| Compound | Symmetry | Case | experimental value | Theory | Result |
|---|---|---|---|---|---|
| gadolinium oxide bromide (GdOBr) | R-3m, No. 166 | - | - | r2SCAN+rVV10 | density 6.53 g/cm3; cohesive energy E$_{c}$ 6.05 eV/atom |
| Ag2ReBr6 | R-3 | - | - | r2SCAN+rVV10 | density 6.17 g/cm3; formation energy with respect to competing phases 7 meV/atom; cohesive energy E$_{c}$ 3.00 eV/atom |
| MnFe$_{2}$GeO$_{6}$ | R3, No. 146 | - | - | r2SCAN+U | density 5.42 g/cm3; formation energy with respect to competing phases 29 meV/atom |
| AgFeO(SO$_{4}$) | C2/c, No. 15 | - | - | DFT (r2SCAN) | density 4.81 g/cm3; formation energy with respect to competing phases 55 meV/atom; cohesive energy E$_{c}$ 4.35 eV/atom |
| NbMoIr2 | Pmm2 | - | - | DFT (r2SCAN) | density 15.56 g/cm3; formation energy with respect to competing phases 62 meV/atom; cohesive energy E$_{c}$ 7.00 eV/atom; total DOS at the Fermi energy 0.87 per eV per atom |
| AgSbS2 | Fdd2 | - | AgSbS2 (miargyrite, C2/c): density = 5.2 g/cm³ | r2SCAN+rVV10 | density 5.65 g/cm3; formation energy with respect to competing phases 24 meV/atom; cohesive energy E$_{c}$ 3.27 eV/atom |
| Ti$_{3}$V$_{3}$Ge$_{2}$B | P-62m, No. 189 | spin-unpolarized | - | DFT (r2SCAN) | density 6.04 g/cm3; cohesive energy E$_{c}$ 5.27 eV/atom; total DOS at the Fermi energy 1.16 per eV per atom |
| Sr$_{5}$P$_{2}$Cl$_{4}$ | P2/m, No. 10 | - | - | DFT (r2SCAN) | density 2.99 g/cm3; cohesive energy E$_{c}$ 4.06 eV/atom |
| Lu$_{2}$Rh$_{5}$B$_{2}$ | Pbam, No. 55 | - | - | DFT-PBE | density 10.82 g/cm3; formation energy with respect to competing phases 49 meV/atom; cohesive energy E$_{c}$ 6.24 eV/atom; total DOS at the Fermi energy 0.35 per eV per atom |
| AgTeI | P4$_{1}$22, No. 91 | - | - | r2SCAN+rVV10 | density 5.96 g/cm3; formation energy with respect to competing phases 33 meV/atom; cohesive energy E$_{c}$ 2.53 eV/atom |
| CrMoF6 | Fm-3m | - | - | DFT (r2SCAN) | density 3.56 g/cm3; formation energy with respect to competing phases 29 meV/atom; cohesive energy E$_{c}$ 4.63 eV/atom |
| elpasolite-type K$_{2}$NaGaF$_{6}$ | - | - | - | DFT (r2SCAN) | density 3.41 g/cm3; formation energy with respect to competing phases -44 meV/atom; cohesive energy E$_{c}$ 4.18 eV/atom |
| ytterbium(II) hydride (YbH$_{2}$) | Pnma, No. 62 | - | density = 8.09 g/cm³ (orthorhombic) | DFT-PBE | density 8.69 g/cm3; cohesive energy E$_{c}$ 2.65 eV/atom |
| BaCdThO$_{4}$ | Cmc2$_{1}$, No. 36 | - | - | DFT (r2SCAN) | density 7.68 g/cm3; formation energy with respect to competing phases 140 meV/atom; cohesive energy E$_{c}$ 5.75 eV/atom |
| OsTiSrKO6 | #216 | - | - | r2SCAN+U | density 6.40 g/cm3; total DOS at the Fermi energy 0.091 per eV per atom |
| Th$_{3}$ScSb$_{5}$ | P6$_{3}$/mcm, No. 193 | - | - | r2SCAN+rVV10 | density 9.12 g/cm3; formation energy with respect to competing phases 61 meV/atom; cohesive energy E$_{c}$ 5.20 eV/atom; total DOS at the Fermi energy 0.73 per eV per atom |